Simulation summary

## interstitial O in the subsurface of Al/Ru-terminated RuAl(110), 10.5 O/nm² adlayer (8 per cell), weakest-bound atom placed in its most stable position 2.15 to 4.3 Å beneath the surface, all others adsorbed
r2SCAN+rVV10 on rescaled rev-vdW-DF2 geometries results
remark: the same calculation in rev-vdW-DF2 missed its lab check on pure metals; the slab may have a lower magnetic state
energy relative to the O adatom: 1.76 eV